- rhombohedral LiScS₂ (No. 166), (0001)-plane biaxial strain: -3%: GGA-PBE energy relative to the unstrained cell 16.35 meV/atom, mean in-plane stress, positive in tension -5.060 GPa